r2SCAN run on AgCrGeS₄ [C2/m] finished: ρ_calc = 4.02 g cm⁻³, ΔE vs. competing phases = 27 meV per atom, cohesive energy per atom = 3.72 eV per atom
r2SCAN run on NbNi₅Ga₄ [P6₃/mmc] finished: magnetic moment per atom = 0.00 μ_B/atom